Simulation summary

- amorphous InGaZnO4, In atom (neighbours O at 2.05, 2.07, 2.21 and 2.25 Å; H at 1.84 Å; nearest metal In at 3.08 Å; 1.84 Å from the defect) at an O vacancy holding one H (charge +1; as H on metal; the missing O was bonded to 2 In and 1 Zn; nearest metals In at 2.0 Å, In at 2.2 Å, Zn at 2.6 Å, Ga at 3.4 Å and Ga at 3.6 Å): r2SCAN ΔSCF (remark: not checked against measurements; a learned potential made the glass; includes a lasting rearrangement of the glass; without the cell's charged background, about 0.2 eV higher per unit of positive charge) ΔEB(In 3d) with respect to the pristine-film In average 0.50 eV